DFT results

Crystal  Symmetry  System  Theory  Result
HfAl5  Cmmm  +2% uniaxial strain along [001]  r²SCAN-L  DOS within ~0.2 eV of EF 0.547 states/eV per atom; E(ε) − E(0) 1.459 meV/atom; uniaxial stress (tension positive) 1.813 GPa
TaSnTiSe6  No. 156  -2% (10-10) biaxial strain  r²SCAN+D3(BJ)  DOS within ~0.2 eV of EF 0.317 states/eV per atom; E(ε) − E(0) 5.316 meV/atom; mean in-plane normal stress in the tension-positive convention -1.917 GPa